In3Se2S [P3m1], As substituting for Se (site 1 of 4), 1 in 12
functional: rVV10
remark: doubtful
cell spin magnetic moment: 0.333 μ_B
maximum spin magnetic moment on a single atom: 0.055 μ_B

double perovskite NaLa2RuO6, Ca(Na) center, on 1 of 4 sublattice sites
functional: AM05
remark: not the ground state
cell spin magnetic moment: 11 μ_B
maximum spin magnetic moment on a single atom: 1.816 μ_B